gallium substituting for hafnium near the interface of amorphous HfO<sub>2</sub> on amorphous InGaZn<sub>4</sub>O<sub>7</sub>, layer: amorphous HfO<sub>2</sub>, distance from interface 2: 1.2 Å, bonded atoms: 6 O | r2SCAN (remark: one site in one model; shallow levels aren't counted) | stable charge state at the VBM of amorphous InGaZn<sub>4</sub>O<sub>7</sub>: 0.00 e | stable charge q with the Fermi energy at the amorphous InGaZn<sub>4</sub>O<sub>7</sub> conduction-band edge: -1 e